{"formula": "silanol-terminated SiO2 (α-cristobalite, (101) face) with 4.9 single ≡Si–OH sites per nm²", "case": "Sn atom (bonded to 4 Cl, and to O of the surface) of intact adsorbed SnCl4, coverage 0.61 per nm²", "xc": "PBEsol ΔSCF on r²SCAN+rVV10 geometries", "remark": "not checked against measurements", "ΔBE(Sn 3d5/2) vs. gas-phase SnCl4 (reference Sn bonded to 4 Cl) [eV]": -1.09}